First-principles data

ReFe₃N [Pm-3m, No. 221] | GGA-PBEsol | net magnetic moment μ 0.90 μB per atom
MnSO₄ [Cmcm, No. 63], (100) plane strained biaxially by +1.5% | HSE03 | net magnetic moment μ 0.83 μB per atom
LiLa₂RuO₆ [P2₁/c, No. 14], (010) plane strained biaxially by -0.75% | vdW-DF2 | net magnetic moment μ 0.30 μB per atom
Fe₄MnNi₂ [R-3m, No. 166] | GGA-PBE (remark: doubtful) | net magnetic moment μ 1.91 μB per atom
Ag₃CuCo₂Sn₂ [Amm2, No. 38] | GGA-PBE | net magnetic moment μ 0.31 μB per atom
Na2NiVO4 [C2/m] | GGA-PBE | net magnetic moment μ 0.37 μB per atom
FePdCo2 [I4/mmm], +1.2% biaxial strain in the (001) plane | r²SCAN | net magnetic moment μ 1.77 μB per atom
Li₂CoGeO₄ [P2/m, No. 10], -1% [010] uniaxial strain | GGA-PBEsol | net magnetic moment μ 0.38 μB per atom
EuZnAlP₂ [P2₁/m, No. 11], [010] axis strained by +2.25%, remaining dimensions unchanged | GGA-PBE | net magnetic moment μ 1.40 μB per atom
Fe₂IrPd₃Ni₂ [Pmmm, No. 47] | GGA-PBEsol | net magnetic moment μ 1.13 μB per atom
Mn₂InAsO₆ [Cmcm, No. 63] | r²SCAN | net magnetic moment μ 0.00 μB per atom
siderite (FeCO₃) [R-3c, No. 167], (0001) plane strained biaxially by -1.6% | DFT-LDA | net magnetic moment μ 0.80 μB per atom
Fe₂RhNi [P4/mmm, No. 123], -1.5% [001] uniaxial strain | GGA-PBE | net magnetic moment μ 1.88 μB per atom
Ba₂VNbO₆ [P4/mmm, No. 123], +0.75% [001] uniaxial strain | MS2 | net magnetic moment μ 0.18 μB per atom
Zr₅CrSb₉ [P4/n, No. 85] | GGA-PBE | net magnetic moment μ 0.00 μB per atom
ReCrO₄ [Immm, No. 71], +1.5% [001] uniaxial strain | GGA-PBE | net magnetic moment μ 0.01 μB per atom